[PET-OMAD-S+D3(BJ) (machine-learned potential)] SbAsTe₃ (Pnma), nanosheet, layer count 1: enthalpy of formation = 0.15 eV atom⁻¹
[r2SCAN0] In₂Al₂AsSb₃ (Cm), neutral point defect As_{In} (site 1 of 4), 48-atom supercell: calculated largest gap near EF = 0.781 eV, calculated HOMO-LUMO energy gap ΔEHL = 0.781 eV